Computed values

| Compound | Symmetry | Case | Theory | Result |
|---|---|---|---|---|
| rhombohedral Sc2RuFeO6 | #146 | - | PBEsol | density of states within about 0.2 eV of the Fermi level 0.596 states/eV per atom; spin polarisation near the Fermi level 26.54 %; largest spin moment on one atom 3.540 μB |
| MgCu2-type ScAl2 | - | - | rSCAN | density of states within about 0.2 eV of the Fermi level 0.579 states/eV per atom |
| AgCrSeTe | R3m | +3% biaxial strain in the (0001) plane, other dimensions held | PBEsol | density of states within about 0.2 eV of the Fermi level 0.476 states/eV per atom; mean Fermi velocity 3.371 10⁵ m/s; spin polarisation near the Fermi level 99.21 %; largest spin moment on one atom 2.951 μB; energy relative to the unstrained cell 16.86 meV/atom; mean in-plane stress, positive in tension 3.361 GPa |
| hexagonal ThZn2 | #191 | +3.6% shear strain between [1-100] and [11-20] | r2SCAN | density of states within about 0.2 eV of the Fermi level 1.038 states/eV per atom; mean Fermi velocity 3.456 10⁵ m/s; energy relative to the unstrained cell 4.653 meV/atom; shear stress 1.904 GPa |